Simulation summary

V_O–2H complex near the interface of a-Al2O3 on a-In3GaZn2O8, 5.2 Å into the amorphous Al2O3 from interface 1 by HISS (remark: one site in one model; the passivant doesn't stay bonded at the defect; the same calculation in HSE06 missed its lab check) → transition level above valence band of amorphous In3GaZn2O8 (+4/+2) 2.26 eV
Si–Si bond rupture in aqueous medium with HF as the etching species (silicon represented by the cluster Si(SiH3)2(OH)–SiH3), 3 further explicit waters, etchant at 1 mol/L, associative path by PBE0-D3(BJ)/SMD//B3LYP-D4 (remark: this method missed its lab check) → Gibbs energy of the reactant complex relative to the separated reactants (25 °C) 13.9 kJ/mol, Gibbs energy of the first transition state relative to the separated reactants (Si-F forms and 2 H transfers, 25 °C) 66.1 kJ/mol, Gibbs energy of the intermediate relative to the separated reactants (adduct, 25 °C) 69.0 kJ/mol, Gibbs energy of the second transition state relative to the separated reactants (Si-Si breaks and 2 H transfers, 25 °C) 97.1 kJ/mol, Gibbs energy of the product complex relative to the separated reactants (25 °C) -60.3 kJ/mol
rutile-type TiO2 with 2 substitutional Sc on the Ti sublattice and 1 vacancy on the O sublattice per 8-formula-unit cell, lowest arrangement found, (110) film clamped to the lattice of SnO2, space group Cm, the ideal rutile cell's axes a ≤ b by PBEsol (remark: not checked against measurements; for one orientation of the dopants) → lattice constant a 4.598 Å, lattice constant b 4.661 Å, lattice constant c 3.214 Å, volume per formula unit 34.44 Å³, largest deviation of a cell angle from 90° 0.4 degrees
CH3C(C)CH3* → CH3C(C)CH2* + H* on Ru(0001) by harmonic transition-state theory on RPBE//rev-vdW-DF2 → log10 of the forward rate constant in s⁻¹ (200 °C) 4.8, log10 of the forward rate constant in s⁻¹ (300 °C) 6.2, log10 of the forward rate constant in s⁻¹ (400 °C) 7.2, log10 of the backward rate constant in s⁻¹ (300 °C, per site at unit coverages) 5.1
amorphous multicomponent oxide with In, Ga and Zn cations in a mole ratio of 5:1:3, O atom (bonded to 2 In and 2 Zn; to 3 In and 2 Zn without the defect; 3.06 Å from the defect) at an O vacancy (charge 0; the missing O was bonded to 2 In, 1 Ga and 1 Zn; nearest metals Ga at 1.7 Å, Zn at 1.7 Å, In at 2.5 Å, In at 3.0 Å and Ga at 3.5 Å) by LAK on r2SCAN geometries (remark: such values missed their lab check; a learned potential made the glass) → quadrupole coupling C_Q of ¹⁷O 2.20 MHz
the gas-phase dissociation Si(O)Me2 → Si(O)Me + CH3 by B2GP-PLYP-D3(BJ)//ωB97X-D3(BJ) (remark: not checked against measurements) → bond dissociation energy at 0 K 3.55 eV
the reaction SiCl* → Cl* + Si* on Cu(111) by rev-vdW-DF2 → Si-Cl distance in the transition state (breaking bond) 2.64 Å, magnitude of the transition state's imaginary frequency (rigid slab) 92 cm-1, net Bader charge on the adsorbate in the transition state -0.09 e, zero-point correction to the forward barrier -0.03 eV
gaseous PH2(NH2), name: aminophosphine by ωB97X-D3(BJ) → Hirshfeld charge on the P atom 0.08 e, Hirshfeld charge on each lone H on the central P -0.03 e, Hirshfeld charge on the amido ligand -0.04 e
ordinary-density a-SiO2 constructed with a bond-switching algorithm, one Ne atom, at one cell's bottleneck, in a ring of 7 Si and 7 O atoms, centred 2.23 Å from the nearest atom of the undisturbed glass, closest contact Ne to O 2.44 Å by r2SCAN+rVV10 (remark: this method missed its lab check on average over such films; the glass is a bond-switching model) → barrier to permeation (highest point of the easiest path through the glass, relative to the free gas) 0.27 eV, barrier to diffusion (highest point of the easiest path through the glass, relative to the lowest site) 0.40 eV, zero-point correction to the barrier to permeation 0.03 eV
B at the coincidence interface of Rh(111) with β-Si3N4(0001), one solute atom per 1.56 nm², matched at 25:3 surface cells, rotated by 30°, Si3N4 strained by 2% and 2% by r2SCAN (remark: not checked against measurements; an idealized interface, with no sites tried inside the Si3N4; the host has moments that may be an artifact; may not be fully relaxed) → free-surface segregation energy from an interstitial site in bulk Rh (negative if bound) (solute on the Rh fracture surface) -0.36 eV
H_i in a-Ga-Zn-O (Ga:Zn = 5:1), mean over samples by HSE06 (remark: a learned potential made the glass; not checked against measurements; the RPA puts such levels lower in energy) → transition level below conduction band (+1/-1, between each charge's most stable site, counting only the hydride at -1) -0.29 eV, transition level below conduction band (+1/-1, between each charge's most stable site) -0.18 eV
amorphous InGaZnO4 (cooled at 3 K/ps), O atom (bonded to 2 In and 1 Ga at 1.81 to 2.15 Å), defect-free, quenched sample 2 by r2SCAN (remark: such values missed their lab check; a learned potential made the glass) → quadrupole coupling C_Q of ¹⁷O 5.82 MHz, field-gradient asymmetry η 0.18